Calculated properties

transition-state theory on r2SCAN-D4//PBE0-D3(BJ) run on gas-phase reaction La(Me-amd)3 + H2O → La(OH)(Me-amd)2 + HMe-amd, Me-amd: N,N'-dimethylacetamidinato (remark: not checked against measurements; the saddle lies below the separated products; the reactants first form a complex; the barrier from the reactants' complex may be much higher; at the collision or kT/h limit) finished: log10 of the rate per molecule in s⁻¹ under 100 Pa of the co-reactant (400 °C) = 6.9